First-principles data

MgZnO2 (P3m1); DFT-PBE (remark: doubtful: it includes the strain energy of another functional's geometry); E_f -2.04 eV/atom
ScYSi2O7 (C2); DFT-PBE; E_f -3.19 eV/atom
PbZr3C2Ge2 (Cmm2); DFT-PBEsol (remark: doubtful: it includes the strain energy of another functional's geometry); E_f 0.18 eV/atom
beta-Ga2O3 (C2/m); DFT (LDA) (remark: doubtful: it includes the strain energy of another functional's geometry); E_f -2.20 eV/atom; vs experiment: formation enthalpy -1083.5 kJ/mol (298 K)
Sr2ScNbO6 (Pmm2); DFT-PBEsol; E_f -3.19 eV/atom
Zn3S2Se (P3m1), P3m1 order with 17% unlike pairs; r2SCAN+D3(BJ) (remark: doubtful: it includes the strain energy of another functional's geometry); E_f -0.96 eV/atom
Y3Sc4N7 (R-3m), R-3m ordered phase, 29% dissimilar pairs; DFT-PBE (remark: doubtful: it includes the strain energy of another functional's geometry); E_f -1.78 eV/atom
Ga5NP3As (Imm2); PET-OMat-S (machine-learned potential); E_f -0.29 eV/atom